First-principles data

1. ordered Ba0.8Sr0.2O (I4/m): DFT-r2SCAN elastic shear modulus 40 GPa, Young's modulus 102 GPa